At the r²SCAN+D4 level, O2H4SeBr2 (No. 1) shows a magnetic moment of 0.00 μB/atom.
At the r2SCAN level, NaGa2H7 (No. 4) shows a magnetic moment of 0.00 μB/atom.